Calculated properties

CuBi3O6 in P2/m, (110) surface, 9.5 Å film; PBEsol; CBM depth below vacuum 5.04 eV
(001) TiCsTe$_2$ surface in No. 15, 8.8 Å thin film; HSE06; CBM depth below vacuum 3.72 eV